crystal & case & theory & remark & log10 of the ratio of the uptake rate on Cu(111) to that on SiOCH at 250 °C & log10 of the ratio of the uptake rate on Cu(111) to that on SiOCH at 400 °C \\
\hline
bare Cu(111) versus methylated amorphous SiO2 (a model of SiOCH), with 2.8 Si-CH3 and 1.4 OH per nm² & initial uptake of Si2Cl6 after the inhibitor (dimethylamino)trimethylsilane (100 Pa; a layer with a one-molecule gap in each cell wherever it stays, which leaves SiOCH with none), precursor pressure of 10 Pa & transition-state theory on rev-vdW-DF2//r2SCAN+rVV10 (no better than guessing on published processes) & this method missed its lab check on sticking probabilities; first steps on ideal surfaces, not a film's selectivity; one patch of a glass that a learned potential made; the slab may have a lower form; this approach missed its lab check on selectivity; uptake on Cu(111) may be too low & 2.0 & 1.8 \\